DFT-HSE06 gives the (0001) facet of Zn₃YMg₃ (P6₃/m, hexagonal) (11.4 Å thick film) (remark: doubtful: it includes the strain energy of another functional's geometry) a surface energy σ of 1.0 J/m². DFT-r2SCAN predicts that VPd (P4/nmm) has a calculated energy gap of 0.0 eV. DFT-r2SCAN predicts that Ag₂Pd₉Pt (P4/mmm, tetragonal) has a DOS within ~0.4 eV of EF of 1.262 states/eV per atom. HSE12 predicts that the (110) facet of ordered PdIn₀.₇₅Al₀.₂₅ (P4/mmm, tetragonal) (6.6 Å thick film) has a calculated energy gap of 0.0 eV. r²SCAN+D3(BJ) gives the (001) facet of CuZrLa (Cmcm, orthorhombic) (9.9 Å thick film) an electron work function of 3.4 eV. DFT-HSE06 gives the (001) facet of tin dioxide (SnO₂) (Pnma, orthorhombic) (11.3 Å thick film) a surface energy σ of 0.8 J/m². SevenNet-0 (machine-learned potential) gives the Cᵢ× defect in CrWNb₂C₂ (P4mm, tetragonal) (24-atom supercell, referenced to the pure elements) a formation enthalpy of -0.5 eV. DFT-r2SCAN predicts that the (101̄1) facet of barium disilicide (BaSi₂) (P6/mmm, hexagonal) (8.7 Å thick film) has an average nearest-neighbor distance ⟨dNN⟩ of 2.723 Å, a film thickness (nucleus to nucleus) of 6.712 Å and a shortest interatomic distance d_min of 2.360 Å. HISS predicts that Zn₂Ca₂Sr (C2/m, monoclinic) has a DOS within ~0.4 eV of EF of 0.665 states/eV per atom. DFT-r2SCAN gives a (0001) slab of Cr₃N₂ (thickness of about 7 Å, with substitution of the outermost N by O) a DOS within ~0.2 eV of EF of 1.013 states/eV per atom. sX-LDA gives AlCsTe₂ (C2/c, monoclinic) a calculated min. direct gap of 2.619 eV. rVV10 predicts that a sheet of SbTeCl (P3m1) (3 layers) has a cleaving energy of 0.5 J/m². r²SCAN+SOC gives ordered Ge₂.₅Si₂.₅C (P1, triclinic) a DOS within ~0.4 eV of EF of 0.110 states/eV per atom. DFT-r2SCAN predicts that the (010) surface of NbWAl6 (C2/m) (3.9 Å film) has an electron work function of 4.4 eV. vdW-DF-C09 gives Ti₅Ge₃ (Fmmm, orthorhombic) a DOS within ~0.4 eV of EF of 1.052 states/eV per atom. DFT-PBEsol gives ordered Cs₀.₂₅Rb₀.₇₅BrF (Amm2, orthorhombic) a static dielectric constant ε0 of 9.